Crystal; Space group; Method; Mean atomic volume [Å³/atom]
Be3HgO4; Cm; r2SCAN+rVV10; 9.6